Calculated properties

When an In atom (neighbours O at 2.06, 2.11, 2.17, 2.19 and 2.25 Å; nearest metal Zn at 2.99 Å; 4.74 Å from the defect) at an O vacancy (charge +1; the missing O was bonded to 2 In and 1 Ga; nearest metals Ga at 1.8 Å, In at 2.3 Å, In at 2.6 Å, Zn at 2.7 Å and Ga at 3.1 Å) in amorphous InGaZnO4 of low density (4.75 g/cm³) is calculated with r²SCAN (remark: not checked against measurements; a learned potential made the glass; this method's Ga and In couplings were 30 to 70% too small in two measured radicals; the isotropic part lacks core polarization; this form is never the stable one in HSE06), the Fermi contact term for ¹¹⁵In is 76.6 MHz, the principal hyperfine parameter Aii of ¹¹⁵In (smallest in magnitude) is 74.6 MHz, the second-strongest principal hyperfine coupling to the indium-115 nucleus is 74.8 MHz and the principal ¹¹⁵In hyperfine coupling constant of greatest magnitude is 80.2 MHz.
When an In atom (neighbours O at 2.09, 2.14, 2.17, 2.19 and 2.21 Å; nearest metal Ga at 3.12 Å; 2.58 Å from the defect) at an O vacancy (charge +1; the missing O was bonded to 1 In and 2 Ga; nearest metals Ga at 1.9 Å, In at 2.6 Å, Ga at 2.8 Å, In at 3.2 Å and Ga at 3.5 Å) in amorphous In-Ga-Zn-O (In:Ga:Zn = 2:3:1) is calculated with HSE06 on r2SCAN geometries (remark: not checked against measurements; a learned potential made the glass; it may ionize in a larger cell; this method's Ga and In couplings were 30 to 70% too small in two measured radicals; the isotropic part lacks core polarization; this form is never the stable one in HSE06), the Fermi contact term for ¹¹⁵In is 350 MHz, the principal hyperfine parameter Aii of ¹¹⁵In (smallest in magnitude) is 339 MHz, the second-strongest principal hyperfine coupling to the indium-115 nucleus is 340 MHz and the principal ¹¹⁵In hyperfine coupling constant of greatest magnitude is 370 MHz.
When an In atom (neighbours O at 2.10, 2.13, 2.15 and 2.17 Å; nearest metal Zn at 3.01 Å; 2.05 Å from the defect) with the most spin in its sphere at an O vacancy (charge +1; the missing O was bonded to 1 In and 3 Zn; nearest metals Zn at 1.8 Å, In at 2.0 Å, Zn at 2.5 Å, Zn at 2.8 Å and Zn at 3.7 Å) in amorphous In-Ga-Zn-O (In:Ga:Zn = 5:1:6) is calculated with LAK on r2SCAN geometries (remark: not checked against measurements; a learned potential made the glass; it may ionize in a larger cell; the isotropic part lacks core polarization; this form is never the stable one in HSE06), the Fermi contact term for ¹¹⁵In is 2798 MHz, the principal hyperfine parameter Aii of ¹¹⁵In (smallest in magnitude) is 2715 MHz, the second-strongest principal hyperfine coupling to the indium-115 nucleus is 2723 MHz and the principal ¹¹⁵In hyperfine coupling constant of greatest magnitude is 2955 MHz.
When an In atom (neighbours O at 2.08, 2.20, 2.23 and 2.31 Å; nearest metal Ga at 2.91 Å; 1.47 Å from the defect) with the most spin in its sphere at an O vacancy holding one H (charge 0; as H on metal; the missing O was bonded to 1 In and 2 Ga; nearest metals In at 1.5 Å, Ga at 1.8 Å, Zn at 2.3 Å, Ga at 2.8 Å and Zn at 3.7 Å) in amorphous In-Ga-Zn-O (In:Ga:Zn = 1:2:1) is calculated with r²SCAN (remark: not checked against measurements; a learned potential made the glass; this method's Ga and In couplings were 30 to 70% too small in two measured radicals; the isotropic part lacks core polarization; this form is never the stable one in HSE06), the Fermi contact term for ¹¹⁵In is 3006 MHz, the principal hyperfine parameter Aii of ¹¹⁵In (smallest in magnitude) is 2925 MHz, the second-strongest principal hyperfine coupling to the indium-115 nucleus is 2931 MHz and the principal ¹¹⁵In hyperfine coupling constant of greatest magnitude is 3162 MHz.